Within TASK on r2SCAN geometries, diamond-structure Ge (Fd-3m) in which Zn replaces 1.56% of the atoms (N_Zn = 6.8×10²⁰ cm⁻³) (neutral dopants arranged periodically, fixed undoped r2SCAN cell, without spin-orbit interaction, E$_c$ evaluated at L) (remark: the same calculation in HSE06 missed its lab check) is found to have an optical m* for p-type carriers of 0.304 m0 and a Drude plasma frequency of 2.49 eV.
Within LAK on r2SCAN geometries, the P-4m2 phase of InAlP$_2$ with cadmium substituted for 6.25% of its indium atoms (6.8×10²⁰ dopants per cm³) (ordered alloy, periodic dopants in charge state q = 0, undoped lattice parameters from r2SCAN, w/o SOC) (remark: the same calculation in HSE06 missed its lab check) is found to have an optical m* for p-type carriers of 0.730 m0 and a Drude plasma frequency of 1.13 eV.